DFT results

## ordered TiS0.5SeTe0.5 (P3m1)
OFR2 results
density of states within about 0.2 eV of the Fermi energy: 0.344 states/eV per atom